[DD-RSH-CAM] Ag3K3Sb2 (#166): computed band gap = 1.95 eV
[r²SCAN+D3(BJ)] Y2S2BrI (Pmm2), on the lattice of Sc2S2BrI: computed band gap = 2.30 eV
[HISS] YLa2Al2 (Cmmm): computed band gap = 0.00 eV
[HSE06] Pd3Au (R-3m): computed band gap = 0.00 eV